Calculated properties

- ZnAl4 (I4/m), spin-orbit: if heavy: linear response in r2SCAN electron-phonon interaction constant λ 0.43
- V3NiB5 (Cmcm): DFT-r2SCAN average volume per atom 8 A^3/atom